Calculated properties

LaRhGa$_{6}$ in P4/mmm, tetragonal, neutral Rh vacancy defect, relative to the pure elements, supercell of 32 atoms / r²SCAN+SOC (remark: doubtful: it includes the strain energy of another functional's geometry) / formation energy 2.6 eV
Pb5SnS5Se in Pm, neutral Pb vacancy (site 5 of 5), 24-atom cell, from the pure elements / r²SCAN+rVV10 / formation energy 2.2 eV
In2Al2N3Sb in Pm, neutral In-on-Al antisite (site 4 of 4), 32-atom cell, from the pure elements / HSE06 hybrid DFT (remark: doubtful: it includes the strain energy of another functional's geometry) / formation energy 2.4 eV
H$_{3}$SBr in R3m, rhombohedral, neutral S vacancy defect, relative to the pure elements, supercell of 35 atoms / rVV10 / formation energy 1.4 eV